Simulation summary

We ran r2SCAN+rVV10 on the reaction MoCl5 → MoCl4* + Cl* (dissociative adsorption) on clean (111) surface of Ag (slab model with a 1.15 nm² lateral cell) and found that its net Bader charge of the reacting Mo atom at the saddle point is 1.54 e and its net Bader charge of the reacting Cl atom at the saddle point is -0.55 e.